| crystal | symmetry | functional | result |
|---|---|---|---|
| Sr-Ca-Pt compound SrCaPt | Pnma, #62 | DFT-r2SCAN | solar absorptance of a flat surface 43 %; localised surface plasmon Q factor (−ε1/ε2) for 633 nm light 0.75; reflectance at 633 nm 65 %; visible light transmittance of a film 10 nm thick 45 %; 633 nm reflectivity contrast between light polarizations 7 points; average interband ε2 from 800 to 2500 nm 31.7 |
| Mg2AuGa3 | R-3m | DFT-r2SCAN | solar absorptance of a flat surface 15 %; localised surface plasmon Q factor (−ε1/ε2) for 300 nm light 1.80; reflectance at 300 nm 75 %; visible light transmittance of a film 10 nm thick 19 %; 300 nm reflectivity contrast between light polarizations 13 points |
| BaAu2Sb2 (barium gold antimonide) | I4/mmm, #139 | DFT-r2SCAN | solar absorptance of a flat surface 39 %; localised surface plasmon Q factor (−ε1/ε2) for 633 nm light 0.39; reflectance at 633 nm 58 %; visible light transmittance of a film 10 nm thick 54 %; 633 nm reflectivity contrast between light polarizations 40 points; median-to-maximum ratio of the plasma frequencies along the three principal axes 1 |
| Sc2Ir6C (scandium iridium carbide) | Fm-3m, #225 | DFT-r2SCAN | solar absorptance of a flat surface 45 %; localised surface plasmon Q factor (−ε1/ε2) for 633 nm light 0.00; reflectance at 633 nm 49 %; visible light transmittance of a film 10 nm thick 16 %; 633 nm reflectivity contrast between light polarizations 0 points; average interband ε2 from 800 to 2500 nm 24.0 |
| SrGa2 | P6/mmm | DFT-r2SCAN | solar absorptance of a flat surface 53 %; localised surface plasmon Q factor (−ε1/ε2) for 800 nm light 0.00; reflectance at 800 nm 47 %; visible light transmittance of a film 10 nm thick 44 %; 800 nm reflectivity contrast between light polarizations 22 points |
| Y-Mo-Sn compound Y2Mo3Sn4 | P21/c, #14 | DFT-r2SCAN | solar absorptance of a flat surface 49 %; localised surface plasmon Q factor (−ε1/ε2) for 250 nm light 0.00; reflectance at 250 nm 41 %; visible light transmittance of a film 10 nm thick 24 %; 250 nm reflectivity contrast between light polarizations 2 points; median-to-maximum ratio of the plasma frequencies along the three principal axes 0.93 |
| Li2PdGe (lithium palladium germanide) | F-43m, #216 | DFT-r2SCAN | solar absorptance of a flat surface 19 %; localised surface plasmon Q factor (−ε1/ε2) for 633 nm light 5.66; reflectance at 633 nm 91 %; visible light transmittance of a film 10 nm thick 70 %; 633 nm reflectivity contrast between light polarizations 0 points; median-to-maximum ratio of the plasma frequencies along the three principal axes 1 |
| HfGeS | P4/nmm | r2SCAN+rVV10 | solar absorptance of a flat surface 53 %; localised surface plasmon Q factor (−ε1/ε2) for 633 nm light 0.00; reflectance at 633 nm 42 %; visible light transmittance of a film 10 nm thick 31 %; 633 nm reflectivity contrast between light polarizations 1 points; median-to-maximum ratio of the plasma frequencies along the three principal axes 1 |
| Mg-Hg-Pb compound MgHgPb | F-43m, #216 | DFT-r2SCAN | solar absorptance of a flat surface 35 %; localised surface plasmon Q factor (−ε1/ε2) for 532 nm light 1.05; reflectance at 532 nm 76 %; visible light transmittance of a film 10 nm thick 13 %; 532 nm reflectivity contrast between light polarizations 0 points; median-to-maximum ratio of the plasma frequencies along the three principal axes 1 |
| hexagonal zirconium monophosphide | - | DFT-r2SCAN | solar absorptance of a flat surface 45 %; localised surface plasmon Q factor (−ε1/ε2) for 633 nm light 0.14; reflectance at 633 nm 54 %; visible light transmittance of a film 10 nm thick 29 %; 633 nm reflectivity contrast between light polarizations 17 points; average interband ε2 from 800 to 2500 nm 34.0 |
| RuIrP (ruthenium iridium phosphide) | F-43m, #216 | DFT-r2SCAN | solar absorptance of a flat surface 28 %; localised surface plasmon Q factor (−ε1/ε2) for 450 nm light 0.00; reflectance at 450 nm 45 %; 450 nm reflectivity contrast between light polarizations 0 points |
| indium monobismuthide (InBi) | P4/nmm, #129 | DFT-r2SCAN | solar absorptance of a flat surface 38 %; localised surface plasmon Q factor (−ε1/ε2) for 250 nm light 1.13; reflectance at 250 nm 65 %; visible light transmittance of a film 10 nm thick 11 %; 250 nm reflectivity contrast between light polarizations 3 points; median-to-maximum ratio of the plasma frequencies along the three principal axes 1 |
| Zr2PTe2 | R-3m, #166 | r2SCAN+rVV10 | solar absorptance of a flat surface 57 %; localised surface plasmon Q factor (−ε1/ε2) for 633 nm light 0.00; reflectance at 633 nm 39 %; visible light transmittance of a film 10 nm thick 30 %; 633 nm reflectivity contrast between light polarizations 14 points; median-to-maximum ratio of the plasma frequencies along the three principal axes 1 |
| Sn2SbTe2 | I4/m, #87 | DFT-r2SCAN | solar absorptance of a flat surface 26 %; localised surface plasmon Q factor (−ε1/ε2) for 350 nm light 2.10; reflectance at 350 nm 79 %; visible light transmittance of a film 10 nm thick 12 %; 350 nm reflectivity contrast between light polarizations 2 points; median-to-maximum ratio of the plasma frequencies along the three principal axes 0.53 |
| Ca-Pd compound Ca8Pd7 | Pm-3m, #221 | DFT-r2SCAN | solar absorptance of a flat surface 32 %; localised surface plasmon Q factor (−ε1/ε2) for 800 nm light 1.19; reflectance at 800 nm 77 %; visible light transmittance of a film 10 nm thick 50 %; 800 nm reflectivity contrast between light polarizations 0 points; median-to-maximum ratio of the plasma frequencies along the three principal axes 1 |
| Na7Pd4As | P4/mmm | DFT-r2SCAN | solar absorptance of a flat surface 31 %; localised surface plasmon Q factor (−ε1/ε2) for 633 nm light 1.32; reflectance at 633 nm 68 %; visible light transmittance of a film 10 nm thick 56 %; 633 nm reflectivity contrast between light polarizations 4 points; median-to-maximum ratio of the plasma frequencies along the three principal axes 1 |
| Li-Pt-Ga compound LiPt4Ga8 | Pm-3m, #221 | DFT-r2SCAN | solar absorptance of a flat surface 24 %; localised surface plasmon Q factor (−ε1/ε2) for 633 nm light 2.11; reflectance at 633 nm 80 %; visible light transmittance of a film 10 nm thick 51 %; 633 nm reflectivity contrast between light polarizations 0 points; median-to-maximum ratio of the plasma frequencies along the three principal axes 1 |
| Mg-Ir compound MgIr7 | Fm-3m, #225 | DFT-r2SCAN | solar absorptance of a flat surface 21 %; localised surface plasmon Q factor (−ε1/ε2) for 633 nm light 0.73; reflectance at 633 nm 75 %; visible light transmittance of a film 10 nm thick 12 %; 633 nm reflectivity contrast between light polarizations 0 points; median-to-maximum ratio of the plasma frequencies along the three principal axes 1 |
| Y2SnTe5Se2 | Cmcm, #63 | r2SCAN+rVV10 | solar absorptance of a flat surface 42 %; localised surface plasmon Q factor (−ε1/ε2) for 633 nm light 0.93; reflectance at 633 nm 63 %; visible light transmittance of a film 10 nm thick 53 %; 633 nm reflectivity contrast between light polarizations 48 points; median-to-maximum ratio of the plasma frequencies along the three principal axes 1 |
| ZrTc2 | P63/mmc | DFT-r2SCAN | solar absorptance of a flat surface 34 %; localised surface plasmon Q factor (−ε1/ε2) for 633 nm light 0.26; reflectance at 633 nm 67 %; visible light transmittance of a film 10 nm thick 14 %; 633 nm reflectivity contrast between light polarizations 6 points; average interband ε2 from 800 to 2500 nm 62.0 |
| Ba-Zn compound BaZn2 | Imma, #74 | r2SCAN+rVV10 | solar absorptance of a flat surface 38 %; localised surface plasmon Q factor (−ε1/ε2) for 633 nm light 0.00; reflectance at 633 nm 52 % |
| Li-In-Ga compound LiInGa | Cmcm, #63 | DFT-r2SCAN | solar absorptance of a flat surface 23 %; localised surface plasmon Q factor (−ε1/ε2) for 250 nm light 2.50; reflectance at 250 nm 78 %; visible light transmittance of a film 10 nm thick 14 % |
| B2 CaHg | - | DFT-r2SCAN | solar absorptance of a flat surface 25 %; localised surface plasmon Q factor (−ε1/ε2) for 555 nm light 1.49; reflectance at 555 nm 69 %; visible light transmittance of a film 10 nm thick 54 %; 555 nm reflectivity contrast between light polarizations 0 points; median-to-maximum ratio of the plasma frequencies along the three principal axes 1 |
| AlB2-type magnesium diboride | - | DFT-r2SCAN | solar absorptance of a flat surface 27 %; localised surface plasmon Q factor (−ε1/ε2) for 633 nm light 1.34; reflectance at 633 nm 69 %; visible light transmittance of a film 10 nm thick 61 % |